* K2NiF4-type Ca2SiO4 (space group I4/mmm), Au substituting for Ca, 1 in 10: r2SCAN meta-GGA unit-cell parameter a 3.564 angstrom, unit-cell parameter c 11.75 angstrom, average distance from the dopant site to its 9 nearest neighbors 2.576 angstrom, volume change per atom 0.241 %
* Sc₂AsTe (space group #166): r2SCAN meta-GGA unit-cell parameter a 3.982 angstrom, unit-cell parameter c 20.04 angstrom, mass per unit volume 5.294 g/cm^3, mean distance to the closest neighbouring atom 2.777 angstrom, minimum atomic pair distance r_min 2.706 angstrom
* TiZn₂ Laves phase: r2SCAN meta-GGA unit-cell parameter a 5.023 angstrom, unit-cell parameter c 8.103 angstrom [lab value: a = 5.064, c = 8.21 Å (MgZn2 type (C14), X-ray diffraction)]
* Y₈Pt₃PSe₄ (space group #166): r2SCAN meta-GGA unit-cell parameter a 8.047 angstrom, unit-cell parameter c 20.81 angstrom
* rock-salt YN (space group Fm-3m), Pb substituting for Y, 1 in 16: r2SCAN meta-GGA unit-cell parameter a 4.907 angstrom, average distance from the dopant site to its 6 nearest neighbors 2.558 angstrom, volume change per atom 0.663 %
* WMo3S2Se6 (space group Pm): r2SCAN+rVV10 unit-cell parameter a 5.659 angstrom, b-axis length 3.270 angstrom, unit-cell parameter c 13.01 angstrom
* In₃NPSb (space group #8): DFT (PBEsol) unit-cell parameter a 6.954 angstrom, b-axis length 4.036 angstrom, unit-cell parameter c 10.43 angstrom, mass per unit volume 5.797 g/cm^3, mean distance to the closest neighbouring atom 2.403 angstrom, average distance from P to its 4 nearest neighbors 2.511 angstrom
* delta-lithium aluminate, Zn-on-Al substitution, sublattice concentration 1/10: HSE06 hybrid DFT unit-cell parameter a 3.895 angstrom, unit-cell parameter c 8.318 angstrom, average distance from the dopant site to its 6 nearest neighbors 2.019 angstrom, volume change per atom 1.754 %
* Y₈CP₃S₄ (space group #166), Bi-on-Y substitution (next to 1 C, 2 P and 3 S), sublattice concentration 1/16: r2SCAN meta-GGA unit-cell parameter a 7.850 angstrom, unit-cell parameter c 19.42 angstrom, average distance from the dopant site to its 6 nearest neighbors 2.896 angstrom, volume change per atom 1.207 %
* SrAg3Se3 (space group R-3): r2SCAN meta-GGA unit-cell parameter a 7.539 angstrom, unit-cell parameter c 21.92 angstrom
* NaH₄AsO₅ (space group #11): HSE06 hybrid DFT unit-cell parameter a 5.620 angstrom, b-axis length 7.119 angstrom, unit-cell parameter c 5.869 angstrom
* In₂GaAl₃N₆ (space group #6), Si-on-N substitution (site 2 of 6), doped with 16.7% silicon: r2SCAN meta-GGA unit-cell parameter a 4.772 angstrom, b-axis length 3.191 angstrom, unit-cell parameter c 10.64 angstrom, average distance from the dopant site to its 4 nearest neighbors 2.555 angstrom, volume change per atom 11.31 %
* Ca2AlGeP (space group P21/m), Hg substituting for Al, 25% Hg: r2SCAN meta-GGA unit-cell parameter a 6.758 angstrom, b-axis length 4.201 angstrom, unit-cell parameter c 8.575 angstrom, average distance from the dopant site to its 4 nearest neighbors 2.729 angstrom, volume change per atom 2.164 %
* SnH₂F₂ (space group #4), 2D form, 1 monolayer: rVV10 (remark: doubtful: a label or description may not fit the structure that was computed) unit-cell parameter a 5.032 angstrom, b-axis length 5.201 angstrom
* Hf₂Nb₂TiC₅ (space group #160), Ag-on-Ti substitution, sublattice concentration 1/4: r2SCAN meta-GGA unit-cell parameter a 3.209 angstrom, unit-cell parameter c 39.20 angstrom, average distance from the dopant site to its 6 nearest neighbors 2.343 angstrom, volume change per atom 1.334 %
* inverse Heusler Mn₂CoGe, Pb-on-Co substitution, sublattice concentration 1/8: DFT (PBEsol) (remark: doubtful) unit-cell parameter a 5.763 angstrom, average distance from the dopant site to its 8 nearest neighbors 2.667 angstrom, volume change per atom 6.243 %